•N≡Ga3 dangling bond with an added F, near the interface of SiO2 on polar-face GaN, 1.1 Å into the GaN from its (000-1) nitrogen-face interface with SiO2 (interface 2) by r2SCAN (remark: one site in one model; the site was built around H, so may be tight; a lower structure may be missing; the passivant doesn't stay bonded at the defect; the defect moves or rebonds away from this site; not checked against measurements) => passivation energy ΔE_pass w.r.t. molecular F2 at EF − E_VBM = Eg/2 in GaN (< 0 if exothermic) -1.38 eV, HF-based passivation reaction energy with 1/2 H2 by-product (negative if exothermic), Fermi energy at mid-gap of GaN 1.43 eV
Si dangling bond (backed by two Si and one O) with added F near the interface of Al-doped HfO2/SiO2 on Si(001), interface 1 (SiO2 on the upper Si(001) face), 0.6 Å into the Si by HSE06 (remark: one site in one model; the site was built around H, so may be tight; a lower structure may be missing; not checked against measurements) => passivation reaction energy ΔEr (products minus reactants, F2 molecules as the atom reservoir, EF at mid-gap of Si) -5.38 eV, reaction energy ΔE of defect + HF → passivated defect + 1/2 H2 (Fermi level at Si midgap, negative when exothermic) -2.47 eV